We ran r²SCAN on a Ba2UO2(PO4)2(001) slab (C2/m) (O termination above O and Ba) and found that its specific surface energy is 0.38 J/m^2.
We ran r²SCAN on the (211) surface of LiSr4B3N6 (Im-3m) (ending in half a plane of N over half a plane of Sr2B2, N, half a plane of N and LiSr2B) and found that its specific surface energy is 0.96 J/m^2.